First-principles data

Crystal	Space group	System	Method	Lattice constant a [Å]	Cell parameter along the b axis [Å]	Unit-cell parameter c [Å]	Density [g/cm3]	Average nearest-neighbor distance [Å]	Smallest first-neighbour distance of nitrogen [Å]
C9H5N	P-1	at 1 GPa	r²SCAN+D3(BJ)	3.631	8.556	10.07	1.407	1.147	1.335